Q: What does HSE06 give for Cu3Pt2Ba [P6/mmm]?
A: The bulk modulus K is 99 GPa.

Q: What does PBEsol give for Cu3Hg3AgPt [Pmmm]?
A: The bulk modulus K is 131 GPa.